Computed values

* hydroxylated monoclinic HfO2(-111), with 2.3 terminal OH, 2.3 bridging OH and 2.3 H2O per nm², Sn atom (in C6H18N3Sn; bonded to 3 N, and to 3 O of the surface) of the adsorbed product of the step O-H* + Sn(NMe2)4 → O-Sn(NMe2)3* + HNMe2, coverage 0.76 per nm²: PBEsol ΔSCF on r²SCAN+rVV10 geometries (remark: its lab check passed, but had no case like this; its calibration, in a metal, may not carry over; the product may have lower forms) Sn 3d5/2 core ionization energy (relative to the vacuum level of the surface with no adsorbate, calibrated using one experimental peak) 490.83 eV
* bare Ge(100) in the p(2×2) buckled-dimer reconstruction, Sn atom (in C6H18N3Sn; bonded to 3 N) of reacted Sn(NMe2)4 (split into C6H18N3Sn (on Ge) and C2H6N (on Ge)), coverage 0.78 per nm²: r²SCAN ΔSCF on r²SCAN+rVV10 geometries (remark: its lab check passed, but had no case like this; its calibration, in a metal, may not carry over; other products may be lower) Sn 3d5/2 core ionization energy (relative to the vacuum level of the surface with no adsorbate, calibrated using one experimental peak) 490.92 eV
* hydroxylated (0001) slab of wurtzite ZnO (bridging OH: 5.6 nm⁻²), Sn atom (in C4H13N2OSn; bonded to 2 N and O, and to 2 O of the surface) of the adsorbed product of the step O-Sn(NMe2)3* + H2O → O-Sn(NMe2)2(OH)* + HNMe2 (earlier: Sn(NMe2)4 binds at O-H and loses NMe2 as HNMe2), coverage 0.92 per nm²: HSE06 ΔSCF on r²SCAN+rVV10 geometries (remark: its lab check passed, but had no case like this; the slab has an unscreened polarization field; the slab's own field lowers the top's lines by roughly 0.2 eV against the substrate's; its calibration, in a metal, may not carry over; the product may have lower forms) Sn 3d5/2 core ionization energy (relative to the vacuum level of the surface with no adsorbate, calibrated using one experimental peak) 489.38 eV
* trimethylsilylated α-cristobalite SiO2(101) (2.4 OSiMe3/nm², 2.4 OH/nm²), Sn atom (bonded to 4 Cl, and to O of the surface) of intact adsorbed SnCl4, coverage 0.61 per nm²: r²SCAN ΔSCF on r²SCAN+rVV10 geometries (remark: its lab check passed, but had no case like this; one of several forms of this termination; its calibration, in a metal, may not carry over; less sure, as electrons probably drifted into a level that the hole pulls down) Sn 3d5/2 core ionization energy (relative to the vacuum level of the surface with no adsorbate, calibrated using one experimental peak) 493.25 eV